Crystal & Symmetry & Case & Method & Remark & Result \\
\hline
hexagonal lanthanum sesquioxide & P$\bar{3}$m1, No. 164 & O-Hf pair ($\mathrm{O_{i}}$–$\mathrm{Hf_{La}}$), minimum-energy configuration at every charge state & HSE06 hybrid DFT & not checked against measurements & minimum eigenvalue of the elastic dipole tensor P(q = -1), electron chemical potential at the VBM (positive for a defect that expands the host) 1.6 eV; middle eigenvalue of the elastic dipole tensor, charge state -1, E$_{F}$ at the valence band maximum (positive for lattice expansion) 1.6 eV; largest principal value of the elastic dipole tensor in charge state -1 with the Fermi level at the VBM (positive for lattice expansion) 8.0 eV \\
wolfram & - & pair made of the vacancy and a substitutional vanadium atom, at the lowest point of the migration energy curve & RPBE & a rival form or path lies close; the same calculation in PBEsol missed its lab check & minimum principal component of the elastic dipole tensor (positive = expansive) -14.4 eV; middle principal value of the elastic dipole tensor P$_{ij}$ (positive = expands the crystal) -14.3 eV; P$_{1}$ (elastic dipole principal values ordered P$_{1}$ ≥ P$_{2}$ ≥ P$_{3}$, positive for dilatation of the crystal) -13.9 eV \\
rhombohedral LaAlO3 & R-3c & N on O's site next to interstitial H, in its lowest form at each charge & DD-r²SCAN & rough, as the host's stress is far from linear; not checked against measurements & algebraically smallest eigenvalue of P$_{ij}$, the elastic dipole tensor, in the 0 charge state (positive if the crystal expands) 2.9 eV; P$_{2}$ (q = 0), elastic dipole tensor eigenvalue with P$_{1}$ ≤ P$_{2}$ ≤ P$_{3}$ (positive for expansion) 6.0 eV; P$_{1}$ in the 0 charge state (elastic dipole principal values ordered P$_{1}$ ≥ P$_{2}$ ≥ P$_{3}$, positive for dilatation of the crystal) 11.5 eV \\
alpha-quartz germanium(IV) oxide & - & vacancy-Hf pair (VGe–HfGe), minimum-energy configuration at every charge state & HSE06 hybrid DFT & not checked against measurements & algebraically smallest eigenvalue of P$_{ij}$, the elastic dipole tensor, in the 0 charge state (positive if the crystal expands) -14.1 eV; P$_{2}$ (q = 0), elastic dipole tensor eigenvalue with P$_{1}$ ≤ P$_{2}$ ≤ P$_{3}$ (positive for expansion) -1.8 eV; P$_{1}$ in the 0 charge state (elastic dipole principal values ordered P$_{1}$ ≥ P$_{2}$ ≥ P$_{3}$, positive for dilatation of the crystal) 6.2 eV \\
sapphire (aluminum(III) oxide) & - & Hf-C pair (HfAl–CO), minimum-energy configuration at every charge state & HSE06 hybrid DFT & the supercell may bias an open shell's anisotropy; not checked against measurements & algebraically smallest eigenvalue of P$_{ij}$, the elastic dipole tensor, in the 0 charge state (positive if the crystal expands) 19.5 eV; P$_{2}$ (q = 0), elastic dipole tensor eigenvalue with P$_{1}$ ≤ P$_{2}$ ≤ P$_{3}$ (positive for expansion) 25.6 eV; P$_{1}$ in the 0 charge state (elastic dipole principal values ordered P$_{1}$ ≥ P$_{2}$ ≥ P$_{3}$, positive for dilatation of the crystal) 29.5 eV \\
wurtzite beryllium monoxide & P6$_{3}$mc, No. 186 & N at an interstitial site ($\mathrm{N_{i}}$), at the lowest point of the migration energy curve & DFT (PBEsol) & not checked against measurements & minimum eigenvalue of the elastic dipole tensor P(q = -3), electron chemical potential at the VBM (positive for a defect that expands the host) 20.3 eV; middle eigenvalue of the elastic dipole tensor, charge state -3, E$_{F}$ at the valence band maximum (positive for lattice expansion) 33.5 eV; largest principal value of the elastic dipole tensor in charge state -3 with the Fermi level at the VBM (positive for lattice expansion) 40.6 eV \\
elemental silicon & - & Si-Bi pair ($\mathrm{Si_{i}}$–$\mathrm{Bi_{Si}}$), minimum-energy configuration at every charge state & HSE06 hybrid DFT & - & algebraically smallest eigenvalue of P$_{ij}$, the elastic dipole tensor, in the 0 charge state (positive if the crystal expands) 8.1 eV; P$_{2}$ (q = 0), elastic dipole tensor eigenvalue with P$_{1}$ ≤ P$_{2}$ ≤ P$_{3}$ (positive for expansion) 9.6 eV; P$_{1}$ in the 0 charge state (elastic dipole principal values ordered P$_{1}$ ≥ P$_{2}$ ≥ P$_{3}$, positive for dilatation of the crystal) 30.5 eV \\
carbon & Fd$\bar{3}$m, No. 227 & C-As pair ($\mathrm{C_{i}}$–$\mathrm{As_{C}}$), minimum-energy configuration at every charge state & HSE06 hybrid DFT & - & minimum eigenvalue of the elastic dipole tensor P(q = -1), electron chemical potential at the VBM (positive for a defect that expands the host) 35.9 eV; middle eigenvalue of the elastic dipole tensor, charge state -1, E$_{F}$ at the valence band maximum (positive for lattice expansion) 45.9 eV; largest principal value of the elastic dipole tensor in charge state -1 with the Fermi level at the VBM (positive for lattice expansion) 102.1 eV \\
3C-carborundum & F$\bar{4}$3m, No. 216 & B-Al pair (BSi–AlSi), minimum-energy configuration at every charge state & DD-r²SCAN & the pair may not be bound; not checked against measurements & minimum eigenvalue of the elastic dipole tensor P(q = -2), electron chemical potential at the VBM (positive for a defect that expands the host) -3.3 eV; middle eigenvalue of the elastic dipole tensor, charge state -2, E$_{F}$ at the valence band maximum (positive for lattice expansion) -2.7 eV; largest principal value of the elastic dipole tensor in charge state -2 with the Fermi level at the VBM (positive for lattice expansion) -2.1 eV \\
monoclinic HfO2 & P21/c & S on O's site next to interstitial Cu, in its lowest form at each charge & DD-r²SCAN & the supercell may bias an open shell's anisotropy; not checked against measurements & minimum eigenvalue of the elastic dipole tensor P(q = +2), electron chemical potential at the VBM (positive for a defect that expands the host) 7.7 eV; middle eigenvalue of the elastic dipole tensor, charge state +2, E$_{F}$ at the valence band maximum (positive for lattice expansion) 13.0 eV; largest principal value of the elastic dipole tensor in charge state +2 with the Fermi level at the VBM (positive for lattice expansion) 32.5 eV \\
gallium mononitride & - & vacancy-Be pair (VN–BeGa), minimum-energy configuration at every charge state & HSE06 hybrid DFT & not checked against measurements & minimum eigenvalue of the elastic dipole tensor P(q = +2), electron chemical potential at the VBM (positive for a defect that expands the host) -1.4 eV; middle eigenvalue of the elastic dipole tensor, charge state +2, E$_{F}$ at the valence band maximum (positive for lattice expansion) 4.8 eV; largest principal value of the elastic dipole tensor in charge state +2 with the Fermi level at the VBM (positive for lattice expansion) 9.0 eV \\
CaF2 & Fm-3m & interstitial vanadium (V, which isn't a vacancy), in the lowest form on its migration path & HSE06 hybrid DFT & depends on the cell's size; the supercell may bias an open shell's anisotropy; not checked against measurements & minimum eigenvalue of the elastic dipole tensor P(q = +2), electron chemical potential at the VBM (positive for a defect that expands the host) 8.9 eV; middle eigenvalue of the elastic dipole tensor, charge state +2, E$_{F}$ at the valence band maximum (positive for lattice expansion) 8.9 eV; largest principal value of the elastic dipole tensor in charge state +2 with the Fermi level at the VBM (positive for lattice expansion) 16.7 eV \\